DFT results

* diamond-cubic Ge, C_{Ge}–Sb_{Ge} center, trigonal C_3v center with net charge +1, cell parameters taken from experiment: GGA-PBEsol mean distance from C to 3 Ge neighbours (for the defect's C, 64-site cell, one k-point) 2.089 Å